First-principles data

With DFT-r2SCAN, we obtain for Al2Cl5F (I4/mmm) a mean electron mass of 0.29 electron masses.
Calculations on a sheet of WMoSe4 (Pmma) (2 layers) with r2SCAN+D3(BJ) (remark: doubtful) yield a mean electron mass of 0.68 electron masses.
With PBE+D3, we obtain for a sheet of Cd2SbPS6 (Cm) (1 layer) a mean electron mass of 0.22 electron masses.
Calculations on a free-standing 2D crystal of Pt1 S2 (P-3m1) (5 layers) with DFT-r2SCAN yield a mean electron mass of 0.37 electron masses.
With vdW-DF, we obtain for ordered In0.5Ga0.5S (R3m) a mean electron mass of 0.16 electron masses.
With DFT-PBEsol, we obtain for F6 K1 Ni1 Rb1 (F-43m) a mean electron mass of 2.90 electron masses.
Calculations on a free-standing 2D crystal of Sb2 Te3 (R-3m) (2 layers) with DFT (LDA) yield a mean electron mass of 0.08 electron masses.
With DFT-PBEsol, we obtain for Mg1 O6 V2 (Amm2) (remark: doubtful) a mean electron mass of 1.71 electron masses.
Calculations on Bi1 Cu4 S8 Sb3 (Pm) with DFT (LDA) yield a mean electron mass of 0.56 electron masses.
With DFT-PBEsol, we obtain for Al2 B5 Ga1 N8 (Pm) a mean electron mass of 0.52 electron masses.
With DFT-PBE, we obtain for YSc2Al2N5 (Immm) a mean electron mass of 0.33 electron masses.
With r2SCAN+D4, we obtain for a free-standing 2D crystal of In6 S1 Se4 Te1 (Cm) (1 layer) a mean electron mass of 0.21 electron masses.
Calculations on ordered CsPbI0.5Cl1.5Br (Fmmm) with PBE+D3 yield a mean electron mass of 0.21 electron masses.
Calculations on Na2LiN3O6 (Imm2) with DFT-PBEsol yield a mean electron mass of 4.32 electron masses.
With GLLB-SC, we obtain for a sheet of orthorhombic GeS (Pnma) (1 layer) a mean electron mass of 0.28 electron masses.
Calculations on cubic spinel ZnIn2S4 with SCAN yield a mean electron mass of 0.14 electron masses.
Calculations on ZrTi2Si3O12 (P1) with DFT-PBE (remark: doubtful) yield a mean electron mass of 6.88 electron masses.
With DFT (LDA), we obtain for a free-standing 2D crystal of Bi1 I1 Te1 (P3m1) (2 layers) a mean electron mass of 0.27 electron masses.
With LAK, we obtain for Sr2CaAsBr3 (P4/mmm) a mean electron mass of 0.44 electron masses.
With DFT (LDA), we obtain for Al1 Ga1 In4 S3 Se3 (Cm) (remark: doubtful) a mean electron mass of 0.30 electron masses.
Calculations on Ag1 Bi2 Br1 S3 (P2_1/m) with PBE+D3(BJ) yield a mean electron mass of 0.30 electron masses.
Calculations on WMo3Te2S6 (Pm) with PW91 (remark: doubtful) yield a mean electron mass of 0.65 electron masses.
Calculations on ordered Hf0.5Ti0.5Ge0.5Si0.5O4 (Pm) with BLYP yield a mean electron mass of 1.05 electron masses.
With GLLB-SC, we obtain for Ge1 O3 Ti1 (R-3) a mean electron mass of 1.76 electron masses.